With r²SCAN+rVV10, we obtain for the orthorhombic Rb3In2As2 (011) surface (Immm) a surface energy of 0.4 J/m².

With DFT (r2SCAN), we obtain for the monoclinic Sr2CoNiGe2N (20-1) surface (Cm) a surface energy of 0.6 J/m².

With DFT (r2SCAN), we obtain for the cubic Mn3CoSi (201) surface (P213) a surface energy of 2.0 J/m².

Calculations on the monoclinic AgPS3 (22-1) surface (C2/m) with r²SCAN+rVV10 (remark: perhaps lowered by a distortion) yield a surface energy of 0.3 J/m².

With DFT (r2SCAN), we obtain for the orthorhombic SrOsO3 (100) surface (Pnma) a surface energy of 1.2 J/m².

With DFT (r2SCAN), we obtain for the orthorhombic ordered MgSe0.8S0.2 (530) surface (Cmc21) a surface energy of 0.5 J/m².

Calculations on the cubic MnSc2O4 (100) surface (Fd-3m) with DFT (r2SCAN) yield a surface energy of 1.3 J/m².

With DFT (r2SCAN), we obtain for the (11-20) surface of 10H-SiC (P3m1) a surface energy of 3.1 J/m². In experiments on SiC (phase not stated), the mean surface energy is 2.8 J/m² (ceramic).

With DFT (r2SCAN), we obtain for the (210) surface of CePtZn (Pnma) a surface energy of 1.0 J/m².

Calculations on the (102) surface of TbB2C2 (P4/mbm) with DFT (r2SCAN) yield a surface energy of 1.9 J/m².

With DFT (r2SCAN), we obtain for the tetragonal Cu3AsO4 (111) surface (I-42m) (remark: perhaps lowered by a distortion) a surface energy of 0.1 J/m².

Calculations on the trigonal SrTiTeO6 (10-12) surface (P312) with DFT (r2SCAN) yield a surface energy of 1.0 J/m².

Calculations on the (10-14) surface of Ag6Zn7 (R-3m) with DFT (r2SCAN) yield a surface energy of 1.1 J/m².

Calculations on the orthorhombic Ca2SnO4 (010) surface (Pbam) with r²SCAN+rVV10 yield a surface energy of 1.6 J/m².

With r²SCAN+rVV10, we obtain for the orthorhombic Sb3AsS6 (012) surface (Pmc21) a surface energy of 0.3 J/m².

Calculations on the hexagonal Fe3GaSi2 (30-31) surface (P6/mmm) with DFT (r2SCAN) yield a surface energy of 2.0 J/m².

Calculations on the orthorhombic LiMgVO4 (010) surface (Cmcm) with r²SCAN+rVV10 yield a surface energy of 0.9 J/m².

With r²SCAN+rVV10, we obtain for the triclinic CuS2Br6 (11-3) surface (P-1) a surface energy of 0.2 J/m².

With r²SCAN+rVV10, we obtain for the (20-1) surface of BiSb3Se6 (P21/m) a surface energy of 0.3 J/m².

With DFT (r2SCAN), we obtain for the trigonal CaLa2C (10-13) surface (P-3m1) a surface energy of 0.6 J/m².

Calculations on the cubic Hf3N4 (321) surface with DFT (r2SCAN) yield a surface energy of 2.1 J/m².

Calculations on the monoclinic Mn3Pd7 (31-1) surface (C2/m) with DFT (r2SCAN) yield a surface energy of 1.8 J/m².

Calculations on the orthorhombic LuPd2Si (111) surface (Pnma) with DFT (r2SCAN) yield a surface energy of 1.6 J/m².

With DFT (r2SCAN), we obtain for the monoclinic Sr2BiScO6 (001) surface (P21/c) a surface energy of 1.1 J/m².